Computed values

When ordered Zr₀.₅Ti₀.₅Ge₀.₅Si₁.₅ (space group C2) (-1% biaxial strain parallel to (001)) is calculated with LDA, the D(E) averaged from about 0.2 eV below to about 0.2 eV above EF is 0.346 states/eV per atom, the elastic strain energy is 3.567 meV atom⁻¹ and the mean biaxial stress (tension positive) is -3.460 GPa. When Pd₂CoNiGe₂ (space group P6̄m2) is calculated with GGA-PBE, the D(E) averaged from about 0.2 eV below to about 0.2 eV above EF is 0.588 states/eV per atom.